Calculations on a Na-for-Mg substitution paired with a Ti-for-Mg substitution (NaMg–TiMg) in B1 MgO (charge 0, spin 1/2, about Cs symmetry, nucleus: O with 1 Ti at 2.10 Å and 5 Mg at 2.12 to 2.13 Å, 2.1 Å from the atom with the most spin, mean of 2 alike) with r²SCAN on HSE06 geometries (remark: in a test radical the isotropic part was over 25% off the all-electron value) yield a ¹⁷O hyperfine coupling (A_xx + A_yy + A_zz)/3 of -2.64 MHz and an anisotropic ¹⁷O hyperfine coupling constant b (A∥ = a + 2b) of -3.98 MHz. With r²SCAN with semicore states, we obtain for an In atom (bonded to 6 O at 2.12 to 2.26 Å) in amorphous In-Zn oxide (In:Zn = 2:1) (defect-free, quenched sample 4) (remark: such values missed their lab check, which had only other elements; a learned potential made the glass) a ¹¹⁵In nuclear quadrupole coupling constant (C_Q) of 126 MHz. Calculations on the reaction F* + H* → HF(g) (recombinative desorption) at the two atoms of one dimer (Ge-F and Ge-H) on Ge(001)-(2×1):H surface, apart from the reacting sites (2.56 nm² supercell) with r²SCAN+rVV10 (remark: not checked against measurements) yield an E_rxn to fully separated products of 1.80 eV, a ΔE_rxn (adsorbed products, before desorption) of 1.49 eV and a desorption energy of the gaseous product of 0.31 eV. With LAK on r²SCAN geometries, we obtain for a Ga atom (bonded to 5 O; 2.51 Å from the defect) at interstitial H (charge +1; as a hydroxyl; nearest metals Ga at 2.3 Å, Ga at 2.4 Å, Ga at 2.4 Å, Ga at 2.5 Å and Ga at 2.9 Å) in amorphous Ga2O3 (remark: such values missed their lab check; a learned potential made the glass) a ⁷¹Ga NMR quadrupolar coupling parameter C_Q of -12.6 MHz. Calculations on Ge on Y's site next to Si on Y's site in cubic Y2O3 [Ia-3] (charge +1, spin 1/2, on the Y site with 6 O at a mean 2.28 Å and the Y site with 6 O at a mean 2.28 Å, about C1 symmetry, nucleus: O with 1 Ge at 1.89 Å and 3 Y at 2.37 to 2.47 Å, 1.89 Å from the atom with the most spin) with HSE06 (remark: this charge is never the stable one) yield a ¹⁷O hyperfine coupling (A_xx + A_yy + A_zz)/3 of -63.9 MHz, an anisotropic ¹⁷O hyperfine coupling constant b (A∥ = a + 2b) of -16.9 MHz, an electric quadrupole interaction constant eQV_zz/h of O-17 of -5.03 MHz, a η_EFG of 0.33, a Voronoi spin population of the atom of 0.107 electrons and an atomic s spin population ρ_s (PAW sphere) of 0.008 electrons. Calculations on the reaction Ir(MeCp)(cod)(g) + 9/2 CH3CH(CH3)OH(g) → Ir(s) + 9/2 CH3C(CH2)OH(g) + 7 C2H4(g) (cod: 1,5-cyclooctadiene) with rev-vdW-DF2 (remark: this method missed its lab check, putting depositions too far uphill) yield an electronic energy of reaction of 7.15 eV, a Gibbs reaction energy at 200 °C, all gases at 1 bar each of 1.37 eV, a Gibbs reaction energy at 300 °C, all gases at 1 bar each of 0.30 eV and a Gibbs reaction energy at 400 °C, all gases at 1 bar each of -0.76 eV. Calculations on a Si atom (in Cl5Si2; bonded to 2 Cl and Si, and to 3 O of the surface) of the adsorbed product of the step O-H* + Si2Cl6 → O-Si(SiCl3)Cl2* + HCl (SiCl3 = trichlorosilyl) on monoclinic HfO2(001) hydroxylated to 7.6 bridged OH groups/nm² (at a coverage of 0.95/nm²) with r²SCAN ΔSCF on r²SCAN+rVV10 geometries (remark: not checked against measurements; the product may have lower forms) yield a Si 2p3/2 binding energy minus that of Si bonded to 3 Cl and Si in gaseous Si2Cl6 of -1.98 eV, an initial-state Si 2p3/2 CLS vs. Si with 3 Cl and one Si as nearest neighbors in Si2Cl6 vapor of -0.80 eV and a core-hole screening contribution to the Si 2p3/2 binding energy shift with respect to Si bound to 3 Cl and another Si in gaseous Si2Cl6 of -1.18 eV. Calculations on gaseous GeH(NMe2)2 (name: bis(dimethylamido)hydridogermanium) with binary-encounter-Bethe (BEB) theory on G0W0 levels//ωB97X-D3(BJ) (remark: this method missed its lab check) yield a peak total electron-impact ionisation cross-section of 21.8 Å². With r²SCAN + T-matrix and Boltzmann transport, we obtain for an Al interstitial defect (Al_i) in 4H-SiC (4H phase, 1 × 10^20 cm^-3 of defects with charge +1, ignoring scattering by free carriers, mean over crystal directions) (remark: this method missed its lab check on dopants that give free carriers; the defect's scattering is probably a little low) a loss of lattice thermal conductivity (LTC) at 300 K of 52 % and a Δ(1/κ) at 300 K of 2.5 m K/kW. With HSE06 on r²SCAN+rVV10 geometries, we obtain for polar orthorhombic (Pca21) Hf0.5Zr0.5O2 with Sc on 9.38% of the cation sites and P on 9.38% of the cation sites (stress-free, one quasi-random Hf13Zr13Sc3P3O64 cell, uniform polarization reversal with oxygen crossing the cation planes, through Pbcm) (remark: not checked against measurements) a ferroelectric switching barrier of 163.0 meV per formula unit. With PBEsol, we obtain for the band of the bend of OH bonded to Hf and Si (mixed with the Si-O stretch of OH bonded to Si; one mode per cell) at the reacting site before the step O-Hf(OMe)3* → O-HfH(OMe)2* + H2C=O (earlier: Hf(OMe)4 monomer binds at O-H and loses OMe as MeOH) on alpha-cristobalite SiO2 (101) surface carrying 4.9 × 10¹⁴ single silanols/cm² (1.6 nm² surface cell) (remark: such values missed their lab check in r2SCAN+rVV10) a harmonic vibrational wavenumber ν̃ of 923 1/cm. Calculations on S on O's site in HfZrO4 [Pc] (on the O site with 2 Hf + 1 Zr neighbours at a mean 2.11 Å, net spin 0 μB at charge +2 and 1 μB at charge +1, in a metastable form at charge +1) with HISS (remark: a lower electronic state was found; one charge is never the lowest (negative U); the host also self-traps holes; such values missed their lab check) yield a vertical optical ionization energy, hole to the valence band, initial charge state +2 of 6.05 eV. Calculations on a Ga atom (bonded to 4 O; 2.96 Å from the defect) at an O vacancy (charge +2; the missing O was bonded to 4 Zn; nearest metals Zn at 1.8 Å, Zn at 2.1 Å, Zn at 2.4 Å, Zn at 2.5 Å and Ga at 3.0 Å) in amorphous ternary oxide containing gallium and zinc in a mole ratio of 1 to 1 with r2SCAN (remark: such values missed their lab check; a learned potential made the glass) yield a ⁷¹Ga NMR quadrupolar coupling parameter C_Q of 17.7 MHz and a quadrupolar asymmetry of 0.28. Calculations on an O atom (neighbours Zn at 1.91 Å (which has 4 O), Ga at 1.91 Å (4 O), Zn at 1.96 Å (4 O), In at 2.26 Å (6 O); 2.78 Å from the defect) at an O vacancy (charge 0; the missing O was bonded to 2 In and 1 Zn; nearest metals In at 2.0 Å, Zn at 2.3 Å, In at 2.6 Å, Zn at 2.6 Å and In at 3.0 Å) in amorphous In-Ga-Zn-O (In:Ga:Zn = 2:1:3) (broadening = 1 eV, energy calibrated to expt. ZnO peak) with LAK with a full core hole on r²SCAN geometries (remark: such values missed their lab check; a learned potential made the glass; it may ionize in a larger cell) yield an O K-edge XANES onset energy at σ = 0.25 Mb of 532.25 eV, a centre of gravity of the oxygen K-edge X-ray absorption spectrum over 528–548 eV of 538.82 eV, an O K-edge NEXAFS peak position (1st of 3) of 534.6 eV, a position of the 2nd of 3 oxygen K-edge absorption peaks of 537.4 eV and an O K-edge absorption peak energy (3rd of 3 peaks) of 545.5 eV. Calculations on the ligand transfer Cl* + Al(CH3)3 → CH3* + AlCl(CH3)2, which hands CH3 to a top Co atom (originally bonded to 5 Cl) on CoCl2(10-14) surface (1.49 nm² supercell) with r²SCAN+rVV10 yield a Bader atomic charge of the reacting chlorine atom in the transition-state structure of -0.78 e, a Bader atomic charge of the reacting aluminum atom in the transition-state structure of 2.35 e and a Bader atomic charge of the reacting carbon atom in the transition-state structure of -0.33 e. Calculations on CoCp2 adsorbed on Si(100)-(2×1), with one NH2 and one H on each dimer, and every NH2 on the same side of the row (coverage 0.85 per nm², intact) with RPBE-D3//r²SCAN+rVV10 (remark: not checked against measurements) yield an adsorption energy (negative if bound) of -0.59 eV.